PBEsol gives Hg2CuZr [F-43m] (+3% biaxial strain in the (001) plane) (remark: doubtful) a mean in-plane stress, positive in tension of 2.404 GPa. PBEsol predicts that cubic CsSnI3 [Pm-3m] (-2.4% biaxial strain in the (111) plane, other dimensions held) has a mean in-plane stress, positive in tension of -0.946 GPa. PBE gives Ga3YO6 [R3] (-3% biaxial strain in the (0001) plane) a mean in-plane stress, positive in tension of -12.10 GPa. PBE predicts that AlCuRbN2 [P-4m2] (+0.5% biaxial strain in the (001) plane) (remark: doubtful) has a mean in-plane stress, positive in tension of 0.697 GPa. PBEsol predicts that Ti3GeO8 [P3m1] (+2% biaxial strain in the (11-20) plane, other dimensions held) has a mean in-plane stress, positive in tension of 3.989 GPa. LDA gives MgZnSe2 [P63mc] (+3.6% biaxial strain in the (0001) plane, other dimensions held) a mean in-plane stress, positive in tension of 4.196 GPa. PBEsol gives Ge2HfN4 [Pm] (+4.5% biaxial strain in the (010) plane, other dimensions held) a mean in-plane stress, positive in tension of 14.09 GPa. LDA gives 24R-SiC (+3.6% biaxial strain in the (0001) plane) a mean in-plane stress, positive in tension of 18.91 GPa.